{"compound": "CaMg2N2 (calcium magnesium nitride)", "space_group": "P-3m1, No. 164", "method": "r2SCAN meta-GGA", "ε∞ (r2SCAN)": 5.15}
{"compound": "K2BeTe2 (potassium beryllium telluride)", "space_group": "Ibam, No. 72", "method": "r2SCAN meta-GGA", "density [g cm⁻³]": 3.44, "cohesive energy per atom [eV/atom]": 2.98}
{"compound": "Mn3FeSiAs", "space_group": "Pmm2", "method": "r2SCAN meta-GGA", "density [g cm⁻³]": 6.31, "decomposition energy ΔEd (compound minus competing phases) [meV/atom]": 57, "cohesive energy per atom [eV/atom]": 3.95, "N(EF) [per eV per atom]": 0.44}
{"compound": "FePt(CN)2", "space_group": "R-3m", "method": "r2SCAN meta-GGA", "magnetic moment [μ_B/atom]": 0.0}